[DFT-PBE] Bi2Te3, sheet: ΔEf = -0.23 eV/atom
[optB86b-vdW] Cd2ZnO3 (P-6m2): ΔEf = -1.19 eV/atom
[DFT-PBEsol] cubic RbSnI3 (Pm-3m, No. 221): ΔEf = -1.04 eV/atom
[revPBE] Sr2PbHfO6 (P4/mmm) (remark: doubtful: it includes the strain energy of another functional's geometry): ΔEf = -2.32 eV/atom
[rSCAN] Sc2AlRuO6 (R3) (remark: doubtful: it includes the strain energy of another functional's geometry): ΔEf = -2.95 eV/atom
[DFT-PBE] rhombohedral Ho2Ni15Ge2 (R-3m, No. 166): ΔEf = -0.24 eV/atom
[DFT (LDA)] TiV2NbO8 (Pm) (remark: doubtful: it includes the strain energy of another functional's geometry): ΔEf = -2.89 eV/atom
[DFT (LDA)] monoclinic Ru5Pt3Ni2 (P2/m, No. 10) (remark: doubtful): ΔEf = 0.12 eV/atom
[DFT (LDA)] In3GaP4 (P-43m): ΔEf = -0.26 eV/atom
[SevenNet-0 (machine-learned potential)] orthorhombic YTaPt2 (Amm2, No. 38): ΔEf = -0.86 eV/atom
[r²SCAN+rVV10] tetragonal Sn5MgSe6 (P4mm, No. 99): ΔEf = -0.43 eV/atom
[PBEsol+D3(BJ)] hexagonal WMoTe4 (P-6m2, No. 187): ΔEf = -0.20 eV/atom